{"formula": "rhombohedral Ni₃Al₄", "sg": "#166", "xc": "mBEEF", "density of states within about 0.2 eV of the Fermi energy [states/eV per atom]": 0.464}
{"formula": "tetragonal Ta₂WGe₂", "sg": "#127", "case": "(001) biaxial strain, ε∥ = +3%, ε⊥ = 0", "xc": "LDA (VWN)", "density of states within about 0.2 eV of the Fermi energy [states/eV per atom]": 0.621}